First-principles data

SiO2(101) (α-cristobalite, 4.9 single silanols/nm²), reaction In-O-H* + ZrCl4 → In-O-ZrCl3* + HCl (next cycle's ligand exchange; following O-H* + InMe3 → O-InMe2* + CH4 and then O-InMe2* + H2O → O-InMe(OH)* + CH4 and then O-InMe(OH)* + H2O → O-In(OH)2* + CH4; the grafted In is bonded to one O and one OH of the surface), calculated in a cell of 1.63 square nanometers | transition-state theory on r2SCAN+rVV10 (remark: this method missed its lab check on barriers; a lower path may exist; the products lie above the transition state; the starting surface has a lower form) | common logarithm of the rate coefficient in s⁻¹ for reaction from the adsorbed state at T = 100 °C -2.4 | common logarithm of the rate coefficient in s⁻¹ for reaction from the adsorbed state at T = 200 °C 0.9 | common logarithm of the rate coefficient in s⁻¹ for reaction from the adsorbed state at T = 300 °C 3.1 | common logarithm of the rate coefficient in s⁻¹ for reaction from the adsorbed state at T = 400 °C 4.6